Calculated properties

According to DFT (LDA), (Mg, Nb) co-doped CaTiO3 perovskite (1 Mg and 2 Nb on Ti sites per 8 f.u.) (minimum-energy configuration among those sampled, fully optimized, P1 symmetry, a ≤ b ≤ c in pseudocubic notation) (remark: the same calculation in PBEsol on the r2SCAN+rVV10 structure missed its lab check) has an ε∞,aa of 5.71, an ε∞ (E ∥ b) of 5.74 and an optical dielectric constant along the c axis of 5.63. At the DFT (LDA) level, (N, F) co-doped SrZrO3 perovskite (1 N and 1 F on O sites per 8 f.u.) (minimum-energy configuration among those sampled, fully optimized, P1 symmetry, a ≤ b ≤ c in pseudocubic notation) (remark: the same calculation in PBEsol on the r2SCAN+rVV10 structure missed its lab check) shows an ε∞,aa of 4.63, an ε∞ (E ∥ b) of 4.68 and an optical dielectric constant along the c axis of 4.71. According to DFT (LDA), perovskite CaTiO3 with 1 Bi for Ca and 1 Li for Ca in 8 formula units (lowest arrangement found, stress-free, space group Pm, pseudocubic axes a ≤ b ≤ c) (remark: the same calculation in PBEsol on the r2SCAN+rVV10 structure missed its lab check) has an ε∞,aa of 6.46, an ε∞ (E ∥ b) of 6.44 and an optical dielectric constant along the c axis of 6.23. According to DFT (LDA), a (111) superlattice of rock-salt MgO and BeO (4 and 2 cation planes in turn, stress-free, space group P21/m, pseudocubic axes a ≤ b ≤ c) (remark: the same calculation in PBEsol on the r2SCAN+rVV10 structure missed its lab check) has an ε∞,aa of 3.05, an ε∞ (E ∥ b) of 3.05 and an optical dielectric constant along the c axis of 3.05. At the PBEsol on r2SCAN+rVV10 geometries level, perovskite (SrHfO3)_8 containing 1 substitutional Ge at Hf positions (SG R-3, σij = 0, pseudocubic a ≤ b ≤ c) (remark: this method missed its lab check; functionals give different space groups) shows an ε∞,aa of 4.44, an ε∞ (E ∥ b) of 4.44 and an optical dielectric constant along the c axis of 4.44. At the PBEsol on r2SCAN+rVV10 geometries level, a (110) superlattice of perovskite BaTiO3 and BaZrO3 (1 and 1 cation planes in turn, stress-free, space group P4mm, pseudocubic axes a ≤ b) (remark: this method missed its lab check) shows an ε∞,aa of 5.48, an ε∞ (E ∥ b) of 5.48 and an optical dielectric constant along the c axis of 5.07. According to DFT-PBEsol, rutile TiO2 with 1 Ti replaced by Pb and 2 interstitial hydrogen in a supercell of 16 formula units (lowest-energy configuration found, relaxed to zero stress, space group P1, parent rutile axes with a ≤ b) (remark: the same calculation in PBEsol on the r2SCAN+rVV10 structure missed its lab check; the rutile cell can't hold a distortion that may lower it; the gap is narrow, which makes responses unsure) has an ε∞,aa of 7.21, an ε∞ (E ∥ b) of 7.28 and an optical dielectric constant along the c axis of 8.22. At the PBEsol on r2SCAN+rVV10 geometries level, (Sc, W) co-doped rutile TiO2 with 2 Sc and 1 W on Ti sites in 16 formula units (energetically most favorable arrangement found, stress-free monoclinic cell (Cm), referred to ideal rutile axes with a ≤ b) (remark: this method missed its lab check; the rutile cell can't hold a distortion that may lower it) shows an ε∞,aa of 6.88, an ε∞ (E ∥ b) of 6.88 and an optical dielectric constant along the c axis of 8.10. At the PBEsol on r2SCAN+rVV10 geometries level, rutile TiO2 with 3 B for Ti and 1 interstitial B in 12 formula units (lowest arrangement found, stress-free, space group P1, the ideal rutile cell's axes a ≤ b) (remark: this method missed its lab check; the rutile cell is partly reconstructed; the rutile cell can't hold a distortion that may lower it) shows an ε∞,aa of 5.86, an ε∞ (E ∥ b) of 5.55 and an optical dielectric constant along the c axis of 6.43. At the PBEsol on r2SCAN+rVV10 geometries level, perovskite-type KNbO3 ((110) film, +2% biaxial epitaxial strain, Cm phase, apc ≤ bpc) (remark: this method missed its lab check; functionals give different space groups; one mode may be slightly unstable) shows an ε∞,aa of 5.39, an ε∞ (E ∥ b) of 5.39 and an optical dielectric constant along the c axis of 4.99. At the PBEsol on r2SCAN+rVV10 geometries level, Ba- and O-deficient BaZrO3 perovskite (1 V_Ba and 1 V_O in 8 formula units) (most favourable arrangement found, vanishing stress tensor, Amm2, pseudocubic setting with a ≤ b ≤ c) (remark: this method missed its lab check) shows an ε∞,aa of 4.81, an ε∞ (E ∥ b) of 4.81 and an optical dielectric constant along the c axis of 4.72. According to DFT-PBEsol, perovskite (SrTiO3)_8 containing 6 Sr-site Ba and 6 Ti-site Zr (stress-free SQS, one configuration, sp. gr. Cm, pseudocubic c ≥ b ≥ a) (remark: the same calculation in PBEsol on the r2SCAN+rVV10 structure missed its lab check) has an ε∞,aa of 5.16, an ε∞ (E ∥ b) of 5.16 and an optical dielectric constant along the c axis of 4.98.